Calculated properties

1. TiWGe (space group P4/nmm): PBEsol density of states within about 0.2 eV of the Fermi level 0.720 states/eV per atom